Formula	Symmetry	Case	Method	Computed direct gap E$_{g}$,dir [eV]
orthorhombic KCN	Pmmn	-	DD-r2SCANH	10.31
hafnium titanium nickel antimonide (HfTi$_{2}$Ni$_{4}$Sb$_{4}$)	Ama2	on the lattice of HfTi2Pt4Sb4	HSE06	0.794